DFT results

With r²SCAN ΔSCF on HSE06 geometries, we obtain for a Si atom (bonded to 1 H at 1.65 Å, 1 O at 1.72 Å and 3 Si at 2.39 to 2.43 Å; bonded to the added H; 2.1 Å into the Si from the interface) at interstitial H (charge -1; 3.1 Å into the Si from the interface) in a stack of SiO2/Si(001) stack (structure 2) (remark: atoms' shifts narrowly missed their lab check; one small model of the interface; the frozen core made Si's shifts 12% too large in test molecules) a core-level Si 2p binding-energy shift (relative to the mean line inside the Si without the defect) of 0.29 eV.
With r²SCAN ΔSCF, we obtain for B on Si's site in diamond cubic Si (Fd-3m) (charge -1, atom: Si with 1 B at 2.08 Å and 3 Si at 2.39 Å, 2.1 Å from the defect) (remark: such values missed their lab check; one k-point can split like atoms by about 0.3 eV; the frozen core may make Si's shifts 10 to 20% too large) a core-level Si 2p binding-energy shift (relative to the perfect crystal) of -0.32 eV, an initial-state part of the Si 2p shift (relative to the perfect crystal) of -0.33 eV and a final-state (screening) part of the Si 2p shift (relative to the perfect crystal) of 0.01 eV.
Calculations on a Si atom (bonded to 1 N at 1.88 Å and 2 C at 2.03 to 2.05 Å; 0.0 Å from the defect's centre; 0.4 Å into the 4H-SiC from the interface) at a Si dangling bond (backed by two C and one N) (charge -1; 0.4 Å into the 4H-SiC from the interface) in a stack of nitrided SiO2 layer on (11-20)-oriented 4H-SiC with HSE06 ΔSCF (remark: atoms' shifts narrowly missed their lab check; one small model of the interface; the frozen core made Si's shifts 12% too large in test molecules) yield a core-level Si 2p binding-energy shift (relative to the mean line inside the 4H-SiC without the defect) of -1.68 eV.